Computed values

Crystal	Space group	Theory	Cell volume per atom [Å^3/atom]
Ca4HgO5	I4/m	MACE-MPA-0 (machine-learned potential)	14.3